Calculated properties

compound & system & theory & remark & result \\
\hline
bare W(110) slab & reaction BuCHCH2 → C6H11* + H* (by C-H scission; BuCHCH2 = 1-hexene), 1.13 nm² cell, gas at 10 Pa & transition-state theory on r2SCAN+rVV10 & this method missed its lab check on sticking probabilities & Arrhenius parameter Ea for the rate constant from the adsorbed state at 250 °C 0.18 eV; lg(A/s⁻¹) for the forward reaction of the adsorbed reactant, T = 250 °C 13.1; log10 k_fwd (k_fwd in s⁻¹, adsorbed reactant) at 250 °C 11.4; log10 kr (reverse reaction, kr in s⁻¹) at 250 °C 6.9; log10 of the reactive sticking probability at 250 °C 0.0 \\
clean TiN (100) facet & reaction CoCp(CO)2 → Co(CO)2* + C5H5* (CoCp(CO)2 = dicarbonyl(cyclopentadienyl)cobalt), 1.16 nm² cell, gas at 10 Pa & transition-state theory on rev-vdW-DF2//r2SCAN+rVV10 & this method missed its lab check on sticking probabilities; a higher saddle may lie on the way; a lower path may exist; the adsorbed molecule has a nearly broken bond; the saddle may be that of another motion & Arrhenius parameter Ea for the rate constant from the adsorbed state at 250 °C 1.23 eV; log10 k_fwd (k_fwd in s⁻¹, adsorbed reactant) at 250 °C 0.7; log10(r_fwd / s⁻¹) per site at 250 °C, reverse reaction neglected 0.7 \\
a-SiO2 with a surface OH coverage of 4.1 per nm² & reaction O-H* + MoO2Br2 → O-MoO2Br* + HBr at a full inhibitor layer of (dimethylamino)trimethylsilane (bound by SiMe3(NMe2) + H* → SiC3H9* + C2H7N; 2.8 per nm²), 1.45 nm² cell, gas at 10 Pa & transition-state theory on r2SCAN+rVV10 & not checked against measurements; one patch of a glass that a learned potential made; the slab has a lower form; with estimated vibrations & Arrhenius parameter Ea for the rate constant from the adsorbed state at 400 °C 1.17 eV; lg(A/s⁻¹) for the forward reaction of the adsorbed reactant, T = 400 °C 11.9; log10 k_fwd (k_fwd in s⁻¹, adsorbed reactant) at 400 °C 3.1; log10 kr (reverse reaction, kr in s⁻¹) at 400 °C 6.3; log10 of the reactive sticking probability at 400 °C -11.5 \\
amorphous HfO2 with 6.7 OH per nm² & reaction Ru(tmm)(CO)3 → Ru(tmm)(CO)2* + CO (Ru(tmm)(CO)3 = tricarbonyl(trimethylenemethane)ruthenium) at a full inhibitor layer of 3-hexyne (bound by hexyne + H* → C6H11*; 2.5 per nm²), less one molecule per cell,, 1.19 nm² cell, gas at 10 Pa & transition-state theory on ωB97M-V//r2SCAN+rVV10 & not checked against measurements; one patch of a glass that a learned potential made; with estimated vibrations & Arrhenius parameter Ea for the rate constant from the adsorbed state at 250 °C 1.78 eV; log10 k_fwd (k_fwd in s⁻¹, adsorbed reactant) at 250 °C -4.0; log10 kr (reverse reaction, kr in s⁻¹) at 250 °C 11.0; log10 of the reactive sticking probability at 250 °C -14.1 \\
amorphous Si2N2O slab bearing NH2 (1.7 nm⁻²), OH (3.4 nm⁻²) and NH (3.4 nm⁻²) & reaction O-H* + Ru(tmm)(CO)3 → O-Ru(CO)3(tmm·H)* (Ru(tmm)(CO)3 = tricarbonyl(trimethylenemethane)ruthenium), 1.18 nm² cell, gas at 10 Pa & transition-state theory on r2SCAN+rVV10 & this method missed its lab check on sticking probabilities; its edge-sharing tetrahedra may be unusually reactive; one patch of a glass that a learned potential made; the slab has a lower form & Arrhenius parameter Ea for the rate constant from the adsorbed state at 250 °C 0.99 eV; lg(A/s⁻¹) for the forward reaction of the adsorbed reactant, T = 250 °C 12.5; log10 k_fwd (k_fwd in s⁻¹, adsorbed reactant) at 250 °C 3.0; log10 kr (reverse reaction, kr in s⁻¹) at 250 °C 5.3; log10(r_fwd / s⁻¹) per site at 250 °C, reverse reaction neglected -4.1 \\
bare Cu(111) & reaction Hf(NMe2)4 → C8H23HfN4* + H* (by C-H scission; Hf(NMe2)4 = tetrakis(dimethylamido)hafnium) at a full inhibitor layer of 2,2,6,6-tetramethyl-3,5-heptanedione (enol) (bound by Hthd → C11H19O2* + ½ H2; 1.3 per nm²), less one molecule per cell,, 1.48 nm² cell, gas at 10 Pa & transition-state theory on optB88-vdW//r2SCAN+rVV10 & not checked against measurements; with estimated vibrations & Arrhenius parameter Ea for the rate constant from the adsorbed state at 250 °C 0.97 eV; log10 k_fwd (k_fwd in s⁻¹, adsorbed reactant) at 250 °C 3.8; log10 kr (reverse reaction, kr in s⁻¹) at 250 °C 9.2; log10 of the reactive sticking probability at 250 °C -2.5 \\
a-Al2O3 with a surface OH coverage of 7.2 per nm² & reaction Mo(CO)6 → Mo(CO)5* + CO at a full inhibitor layer of iodoethane (bound by EtI + H* → C2H5* + HI; 4.5 per nm²), less one molecule per cell,, 1.11 nm² cell, gas at 10 Pa & transition-state theory on optB88-vdW//r2SCAN+rVV10 & not checked against measurements; an unconfirmed saddle; one patch of a glass that a learned potential made; the slab has a lower form; with estimated vibrations & Arrhenius parameter Ea for the rate constant from the adsorbed state at 250 °C 1.31 eV; log10 k_fwd (k_fwd in s⁻¹, adsorbed reactant) at 250 °C -0.5; log10 kr (reverse reaction, kr in s⁻¹) at 250 °C 10.4; log10 of the reactive sticking probability at 250 °C -10.8 \\
amorphous Si3N4 surface with 4.3 NH2 nm⁻² and 4.3 NH nm⁻² & reaction N-H* + Hf(MeCp)2Me(OMe) → N-Hf(MeCp)2(OMe)* + CH4 (Hf(MeCp)2Me(OMe) = methoxo(methyl)bis(methylcyclopentadienyl)hafnium) at a full inhibitor layer of acetic acid (bound by AcOH + NH2* → C2H3O2* + NH3; 4.3 per nm²), less one molecule per cell,, 1.16 nm² cell, gas at 10 Pa & transition-state theory on HSE06-D3(BJ)//r2SCAN+rVV10 & not checked against measurements; a spectator ligand has slipped on or left its metal; its edge-sharing tetrahedra may be unusually reactive; one patch of a glass that a learned potential made; the slab has a lower form; with estimated vibrations & Arrhenius parameter Ea for the rate constant from the adsorbed state at 250 °C 2.14 eV; log10 k_fwd (k_fwd in s⁻¹, adsorbed reactant) at 250 °C -10.4; log10 kr (reverse reaction, kr in s⁻¹) at 250 °C -7.7; log10 of the reactive sticking probability at 250 °C -19.6 \\